Simulation summary

| Crystal | Space group | System | Theory | Remark | Substitution energy E_sub [eV] |
|---|---|---|---|---|---|
| ordered MgIn0.8Ga0.2 | #123 | lead substitutional on indium (Pb_{In}) (site 2 of 2), site fraction 1/16 | DFT-LDA | doubtful: it includes the strain energy of another functional's geometry | -0.03 |